1. gaseous Ru(acac), name: (acetylacetonato)ruthenium: binary-encounter-Bethe (BEB) theory on G0W0 levels//ωB97X-D3(BJ) (remark: not checked against measurements; a ground state's spin is unsure) electron-impact ionization rate coefficient (Maxwellian electrons, kT = 2 eV) 2.4e-15 m³/s, electron-impact ionization rate coefficient (Maxwellian electrons, kT = 3 eV) 1.2e-14 m³/s, electron-impact ionization rate coefficient (Maxwellian electrons, kT = 5 eV) 5.1e-14 m³/s, electron-impact ionization rate coefficient (Maxwellian electrons, kT = 10 eV) 2.1e-13 m³/s
2. gas-phase ligand exchange Nb((CH3)3CN)(N(CH3)2)3 + SiH2I2 → Nb((CH3)3CN)(N(CH3)2)2I + SiH2IN(CH3)2: ωB97X-D3(BJ) Nb-N distance (reacting bond in the first reactant) 2.00 Å, Nb-N Mayer bond order (reacting bond in the first reactant) 0.85, Hirshfeld charge on the Nb in the first reactant 0.78 e, Si-I distance (reacting bond in the second reactant) 2.41 Å, Si-I Mayer bond order (reacting bond in the second reactant) 1.18, Hirshfeld charge on the Si in the second reactant 0.24 e
3. initially clean amorphous Al<sub>2</sub>O<sub>3</sub> after adsorption of 9.9 HBr/nm², simulation cell with a 1.11 nm² cross-section parallel to the surface: r2SCAN+rVV10 (remark: a rebuilt layer, which a real surface needn't reach; from a provisional projection; one patch of a glass that a learned potential made) mean ICOHP of the intact back bonds to Al before the modification (lifted surface O bonded to 1 H of the added atoms) -7.73 eV, mean ICOHP of the intact back bonds to Al after the modification (lifted surface O bonded to 1 H of the added atoms) -4.75 eV
4. the reaction TiCp2* + H* → Ti(Cp)* + CpH* on Si-terminated C49-TiSi2(021) (axes a < c < b): r2SCAN+rVV10//rev-vdW-DF2 (remark: the same calculation in rev-vdW-DF2 missed its lab check; the surface itself rearranges; the saddle is only one stage's, and another may be higher; DFT didn't follow the whole path) activation barrier from the separately adsorbed reactants 1.09 eV
5. reaction ScCp2Cl* → Sc(cyclo[CCHCHCHCH])CpCl* + H* on Al/Sc-terminated Al3Sc(111) precovered with 6.9 Cl per nm², 2.03 nm² of surface per periodic cell: harmonic transition-state theory on r2SCAN+rVV10//rev-vdW-DF2 (remark: the same calculation in rev-vdW-DF2 missed its lab check on clean surfaces' barriers; any barrier to entering the layer is left out; may be too fast, as any rise to the separated fragments isn't counted) log10 of the reaction probability per collision from the gas (300 °C, if the layer doesn't block it) -4.0
6. clean Ni(111), ordered monolayer of the thiol C12H23F3S (R-SH → RS* + ½ H2, R = 12,12,12-trifluorododecyl), areal density 3.21 nm⁻², 1-molecule supercell: r2SCAN+rVV10 on rev-vdW-DF2 geometries (remark: not checked against measurements; uncertain by about 0.2 μB) change in the ferromagnetic slab's spin moment on coating -0.4 μB per molecule
7. layered hexagonal (held flat) Al<sub>0.75</sub>Sc<sub>0.25</sub>N with O on 6.25% of anion sites and compensating vacancies on 2.08% of cation sites, epitaxial constraint: wurtzite-phase (0001), biaxial strain +1%, single quasirandom configuration, Al<sub>35</sub>Sc<sub>12</sub>N<sub>45</sub>O<sub>3</sub>: r2SCAN (remark: not checked against measurements) lattice constant a 3.257 Å, lattice constant c 4.429 Å
8. an Al vacancy near the interface of pseudomorphic Al0.25Ga0.75N on GaN(0001), 1.6 Å into the Al0.25Ga0.75N from interface 1, the Ga face, (0001), of GaN against Al0.25Ga0.75N, at a site bonded to 4 N: TASK (remark: one site in one model; a metastable level in HSE06; a broken-symmetry spin state; the same calculation in HSE06 missed its lab check) transition level above valence band of GaN (+1/0) 0.06 eV
9. a-In–Ga–Zn–O with cation ratio In:Ga:Zn = 1:2:1, O atom (bonded to 3 In and 1 Ga at 1.88 to 2.39 Å), quenched sample no. 8, free of defects: HSE06 on r2SCAN geometries (remark: such values missed their lab check; a learned potential made the glass) quadrupole coupling C_Q of ¹⁷O -2.32 MHz
10. amorphous indium gallium oxide with an atomic In:Ga ratio of 1:5, O atom (bonded to 3 Ga at 1.81 to 1.98 Å), quenched sample no. 7, free of defects: HSE06 on r2SCAN geometries (remark: such values missed their lab check; a learned potential made the glass) quadrupole coupling C_Q of ¹⁷O 6.11 MHz
11. Si<sub>0.5</sub>Ge<sub>0.5</sub>(100) surface with OH on the Si atom and H on the Ge atom of every dimer, on alternating sides of the dimer row, etch step (*GeH)(*Si)2Si(OH) + HF(g) → (*GeH)(*Si)2SiF + H2O(g) (HF replacing OH), central Si, starting bonds to O/Si/Si/Ge = 1.66/2.35/2.36/2.47 Å, dissociation of the 1.66 Å bond, 1.22 nm² per cell: rev-vdW-DF2//r2SCAN+rVV10 (remark: not checked against measurements; one random arrangement of the alloy) adsorption energy before reaction (negative if bound) -0.67 eV, reaction energy (from the separated reactants to the separated products) -0.37 eV, reaction energy (from the separated reactants to the adsorbed products, before desorption) -0.80 eV, desorption energy of the gaseous product 0.43 eV
12. CH<sub>3</sub>OH on C<sub>6</sub>H<sub>6</sub>-precovered Mo(321) (1.2 C<sub>6</sub>H<sub>6</sub>/nm²), 1.67 nm² of surface per periodic cell: rev-vdW-DF2 (remark: this method missed its lab check on clean surfaces) adsorption energy (negative if bound) -0.98 eV